Computed values

| crystal | symmetry | system | theory | remark | result |
|---|---|---|---|---|---|
| InAgTeSe | No. 24 | mobile electrons | r²SCAN + SOC | The undoped crystal's own electrons and holes change the coefficient by 10 μV/K or more up to 10¹⁸ per cm³ at 900 K, and the second set's often at heavier doping and lower temperature too. Those values hang on the gap, and on giving electrons and holes the same relaxation time. r2SCAN usually makes a gap too narrow. HSE06 gives these bands a gap of 0.81 eV | thermoelectric power at 900 K and a carrier density of 1e+18 cm⁻³ -194 μV/K; thermoelectric power at 900 K and a carrier density of 1e+19 cm⁻³ -148 μV/K |
| Ag2Y2Se3S | No. 8 | - | r²SCAN | without LO-TO splitting | ω_max(Γ) 267 cm^-1 |
| PtZnMgO4 | No. 74 | 300 K | r²SCAN | - | median mean free path Λ of thermal energy carriers 200 nm; median group speed of heat-conducting phonon modes 3.1 km s⁻¹; thermal-conductivity-weighted median phonon lifetime 54 ps |
| BiLaF6 | No. 38 | - | r²SCAN | - | largest purely electronic Pockels coefficient r_el 0.35 pm/V |
| HoCuS2 | Pnma | at 300 K | r²SCAN | - | lattice contribution to the thermal conductivity parallel to a 2.0 W/m·K; LTC along the b-axis 2.6 W/m·K; lattice part of the thermal conductivity along c 1.8 W/m·K |
| MgSnN2 (magnesium tin nitride) | No. 33 | mobile electrons | HSE06 + SOC | - | thermoelectric power at 600 K and a carrier density of 1e+18 cm⁻³ -379 μV/K; thermoelectric power at 600 K and a carrier density of 1e+19 cm⁻³ -192 μV/K; thermoelectric power at 600 K and a carrier density of 1e+20 cm⁻³ -61 μV/K |
| Rb2(NH3)2C2 | No. 12 | - | r²SCAN | - | vibrational free energy at 50 K 188 meV per atom; vibrational free energy at 100 K 185 meV per atom; vibrational free energy at 200 K 173 meV per atom; vibrational free energy at 298 K 155 meV per atom; vibrational free energy at 600 K 75 meV per atom; vibrational free energy at 1000 K -73 meV per atom |
| Ag2BeSiS4 | I-4 | - | r²SCAN | - | electron–LO-phonon coupling constant α_e 0.493; electron polaron stabilization energy 22 meV; m*_pol (electron) 0.29 m0; Fröhlich coupling constant α for holes 0.971; polaronic binding energy of a hole 44 meV; m_pol (holes) 1.2 m0 |
| ZnBaOTe | No. 186 | mobile electrons | HSE06 + SOC | - | thermoelectric power at 300 K and a carrier density of 1e+18 cm⁻³ -334 μV/K; thermoelectric power at 300 K and a carrier density of 1e+19 cm⁻³ -168 μV/K; thermoelectric power at 300 K and a carrier density of 1e+20 cm⁻³ -70 μV/K; thermoelectric power at 300 K and a carrier density of 1e+21 cm⁻³ -38 μV/K |
| GaSe2 | No. 1 | - | r²SCAN+rVV10 and r²SCAN | - | peak center of the strongest Raman line 234 cm^-1; percentage share of the strongest Raman line in the spectrum's area 27; differential Raman cross section per unit volume of the strongest line 22000 ×10⁻⁹ per cm per sr; Raman scattering efficiency integrated over the whole spectrum 84000 ×10⁻⁹ per cm per sr; orientationally averaged clamped-ion permittivity 8.57 |
| Nd2SnS5 | Pbam | - | r²SCAN | - | one-dimensional rms displacement of Nd atoms at 0 K 0.036 angstrom; one-dimensional rms displacement of Sn atoms at 0 K 0.037 angstrom; one-dimensional rms displacement of S atoms at 0 K 0.051 angstrom |
| NaTiO5As | No. 14 | - | r²SCAN | - | one-dimensional rms displacement of Na atoms at 298 K 0.133 angstrom; one-dimensional rms displacement of Ti atoms at 298 K 0.071 angstrom; one-dimensional rms displacement of As atoms at 298 K 0.066 angstrom; one-dimensional rms displacement of O atoms at 298 K 0.092 angstrom |